According to isotropic Eliashberg theory in r2SCAN, Zr7TaN8 in P63/mmc has an isotropic Eliashberg Tc of 4.5 K. At the isotropic Eliashberg theory in PBEsol level, LuSc3Mo4C8 in P-3m1 shows an isotropic Eliashberg Tc of 28.6 K.